Calculated properties

| Crystal | Symmetry | System | Functional | Remark | Result |
|---|---|---|---|---|---|
| monoclinic zirconium oxide | P2₁/c | C substituting for O, at the O site with 3 Zr neighbors (average distance 2.09 Å), spin moment 1 μB in the +5 charge state and 0 μB in the +4 charge state, with the +5 charge state in a metastable structure | DD-r2SCAN | it has rearranged away from the named sites; one charge is never the lowest (negative U); such values missed their lab check | vertical emission energy if radiative (electron capture at charge +5) 2.42 eV |
| HfZrO4 | Pc | Al on Zr's site, net spin 2 μB at charge +1 and 1 μB at charge 0 | HISS | the same atoms are lower as another defect; such values missed their lab check | vertical emission energy if radiative (electron capture at charge +1) 3.95 eV |
| cuprite (dicopper oxide) | - | Mg substituting for Cu, total magnetization (μB): 1 for q = 0, 0 for q = -1, metastable minimum for q = 0 | DD-r2SCAN | such values missed their lab check | vertical emission energy if radiative (electron capture at charge 0) 0.26 eV; vertical photoionization energy (electron release from charge -1) 0.63 eV; vertical emission energy if radiative (hole capture at charge -1) 1.51 eV; vertical photoionization energy (hole release from charge 0) 1.88 eV |
| diamond cubic Si | Fd-3m | Te on Si's site next to interstitial O, net spin 0 μB at charge +2 and 1 μB at charge +1 | DD-r2SCAN | such values missed their lab check | vertical emission energy if radiative (electron capture at charge +2) 0.40 eV; vertical photoionization energy (electron release from charge +1) 0.48 eV; vertical emission energy if radiative (hole capture at charge +1) 0.67 eV; vertical photoionization energy (hole release from charge +2) 0.75 eV |
| wurtzite aluminium nitride | P6₃mc | Na substituting for Al, total magnetization (μB): 2 for q = 0, 1 for q = -1, metastable minimum for q = -1 | HSE06 | such energies were too low in their lab check | vertical emission energy if radiative (electron capture at charge 0) 3.55 eV; vertical photoionization energy (electron release from charge -1) 4.82 eV; vertical emission energy if radiative (hole capture at charge -1) 0.77 eV; vertical photoionization energy (hole release from charge 0) 2.05 eV |
| zinc-blende GaAs | F-43m | B on Ga's site next to a vacancy of As, net spin 0 μB at charge +3 and 1 μB at charge +2 | DD-r2SCAN | one charge is never the lowest (negative U); such values missed their lab check | vertical emission energy if radiative (electron capture at charge +3) 0.88 eV; vertical photoionization energy (hole release from charge +3) 0.47 eV |
| bixbyite indium sesquioxide | Ia3̄ | As substituting for O, net magnetization 1 μB (q = +4), 0 μB (q = +3) | HSE06 | it has rearranged away from the named sites; one charge is never the lowest (negative U); such energies were too low in their lab check | vertical emission energy if radiative (electron capture at charge +4) 0.23 eV; vertical photoionization energy (electron release from charge +3) 2.12 eV |
| Si₂N₂O (disilicon dinitride oxide) | Cmc2₁ | Mn substituting for Si, net magnetization 4 μB (q = -1), 5 μB (q = -2) | DD-r2SCAN | such values missed their lab check | vertical emission energy if radiative (electron capture at charge -1) 2.55 eV; vertical photoionization energy (electron release from charge -2) 4.79 eV; vertical emission energy if radiative (hole capture at charge -2) 3.26 eV; vertical photoionization energy (hole release from charge -1) 5.50 eV |
| germanium-I | - | divacancy (V2), net magnetization 2 μB (q = -2), 1 μB (q = -3) | HSE06 | the spin is unsure; a lower electronic state was found; less sure for a partly filled level; such energies were too low in their lab check | vertical emission energy if radiative (electron capture at charge -2) 0.23 eV; vertical photoionization energy (electron release from charge -3) 0.34 eV; vertical emission energy if radiative (hole capture at charge -3) 0.46 eV; vertical photoionization energy (hole release from charge -2) 0.57 eV |
| anatase titania | I4₁/amd | Zn substituting for Ti, net magnetization 1 μB (q = +1), 0 μB (q = 0) | r2SCAN | the same atoms are lower as another defect; such energies were too low in their lab check | vertical emission energy if radiative (electron capture at charge +1) 1.11 eV |
| monoclinic gallia | - | defect pair of Mg substituting for Ga and a Ga monovacancy, at Ga sites with 4 O neighbors (average 1.84 Å) and 6 O neighbors (average 2.00 Å), spin moment 2 μB in the -2 charge state and 1 μB in the -3 charge state, with the -3 charge state in a metastable structure | DD-r2SCAN | the pair isn't bound at some charges; the host also self-traps holes; its two charges lie on unlike sites; such values missed their lab check | vertical emission energy if radiative (hole capture at charge -3) 2.13 eV; vertical photoionization energy (hole release from charge -2) 4.86 eV |
| rutile germanium oxide | - | W substituting for Ge, net magnetization 0 μB (q = +2), 1 μB (q = +1) | DD-r2SCAN | such values missed their lab check | vertical emission energy if radiative (electron capture at charge +2) 2.10 eV; vertical photoionization energy (electron release from charge +1) 3.96 eV; vertical emission energy if radiative (hole capture at charge +1) 1.04 eV; vertical photoionization energy (hole release from charge +2) 2.90 eV |
| wurtzite gallium(III) nitride | - | defect pair of Ge substituting for Ga and Li substituting for Ga, net magnetization 1 μB (q = 0), 0 μB (q = -1) | HISS | such values missed their lab check | vertical emission energy if radiative (electron capture at charge 0) 1.90 eV; vertical photoionization energy (electron release from charge -1) 3.67 eV; vertical emission energy if radiative (hole capture at charge -1) 0.39 eV; vertical photoionization energy (hole release from charge 0) 2.16 eV |
| 4H-carborundum | - | defect pair of a C monovacancy and a H interstitial defect, at the h site of C, total magnetic moment 0 μ_B for q = +3 and 1 μ_B for q = +2, metastable configuration for q = +3 | HSE06 | one charge is never the lowest (negative U); such energies were too low in their lab check | vertical emission energy if radiative (electron capture at charge +3) 1.53 eV; vertical photoionization energy (electron release from charge +2) 2.92 eV; vertical emission energy if radiative (hole capture at charge +2) 0.22 eV; vertical photoionization energy (hole release from charge +3) 1.61 eV |
| m-hafnium dioxide | - | defect pair of Sn substituting for Hf and Ta substituting for Hf, total magnetization (μB): 0 for q = +1, 1 for q = 0, metastable minimum for q = 0 | r2SCAN | one charge is never the lowest (negative U); such energies were too low in their lab check | vertical emission energy if radiative (electron capture at charge +1) 0.11 eV; vertical photoionization energy (electron release from charge 0) 1.96 eV |
| antiferrodistortive strontium titanium oxide | - | Ni substituting for Ti, net magnetization 0 μB (q = 0), 1 μB (q = -1) | r2SCAN | one charge is never the lowest (negative U); depends on the cell's size; may include a distortion of the host itself; such energies were too low in their lab check | vertical emission energy if radiative (electron capture at charge 0) 0.45 eV; vertical photoionization energy (hole release from charge 0) 1.85 eV |